Computed values

alpha-AlF₃, Coᵢ by r2SCAN -> minimum Co–F interatomic distance in charge state +2 2.00 angstrom, minimum Co–F interatomic distance in charge state +1 2.12 angstrom, minimum Co–F interatomic distance in charge state -1 1.98 angstrom, minimum Co–F interatomic distance in charge state -2 2.00 angstrom